Calculated properties

formula & symmetry & system & theory & remark & result \\
\hline
AlGa3La3 & No. 2 & neutral gallium-site vacancy (next to 2 Ga), relative to the pure elements, supercell of 28 atoms & PBEsol & - & ΔE_f 2.2 eV \\
La3ZnN & R-3c & F substituting for N, 1 in 6 & SevenNet-l3i5 (machine-learned potential) & - & energy of substitution -2.7 eV \\
GaMoTa2 & No. 123 & - & PET-MAD-S 1.6 (machine-learned potential) & without LO-TO splitting & highest Γ-point phonon frequency 222 1/cm \\
MnAs2F12 & P-1 & - & r2SCAN+rVV10 & - & cell length a 4.876 Å; lattice constant b 5.302 Å; c-axis length 8.354 Å; density ρ 3.923 g/cc; mean nearest-neighbour (NN) spacing 1.764 Å; average interlayer distance d 7.964 Å \\
DyMg3Si2Y2Zn & No. 38 & - & PBEsol & - & DOS within ~0.4 eV of E_F 0.889 states/eV per atom; spin polarisation of the electronic states near the Fermi level -56.41 %; maximum atom-resolved spin moment 4.569 μ_B \\
double perovskite Ba2InO6Sb & - & - & HSE06 & - & calculated largest energy gap near the Fermi level 2.587 eV; calculated gap between the highest occupied and lowest unoccupied levels 2.587 eV \\
Hf2Pd & No. 227 & neutral palladium antisite on the hafnium site (14-fold site), supercell size: 24 atoms & SOGGA & - & DOS within ~0.4 eV of E_F 0.998 states/eV per atom \\
TaPt2S3Se3 & Cm & sheet, 2 layers & r²SCAN & - & calculated E_g 0.0 eV \\
(010)-oriented BF6K2 surface & No. 8 & 10.4 Å thick & HSE06 & doubtful: the gap is so narrow that the bands may be crossed or inverted & calculated E_g 0.1 eV \\
(100)-oriented Cu2InRh surface & No. 119 & 3.9 Å thick & GAM & - & DOS within ~0.2 eV of E_F 0.484 states/eV per atom \\
(110)-oriented FeGaMnV surface & No. 216 & 6.0 Å thick & PBEsol & doubtful & magnetic moment 0.6 μ_B/atom \\
CdPtRh2O6 & Cmmm & - & r²SCAN & - & DOS within ~0.4 eV of E_F 0.605 states/eV per atom \\
PtSTe & No. 12 & neutral sulfur antisite on the platinum site, relative to the pure elements, supercell of 36 atoms & SOGGA11 & doubtful: it includes the strain energy of another functional's geometry & ΔE_f 2.1 eV \\
(100)-oriented AgLiO4S surface & No. 82 & 7.6 Å thick & MS0 & - & ionization energy 6.8 eV \\
(100)-oriented Hg3STe2 surface & No. 119 & 4.5 Å thick & PBEsol & - & ionization energy 5.0 eV \\
O6SrTa2 & No. 62 & bromine-for-oxygen substitution (site 2 of 4), substitution level 1/24 & HSE06 & - & net spin magnetic moment per cell 1 μ_B; maximum atom-resolved spin moment 0.162 μ_B \\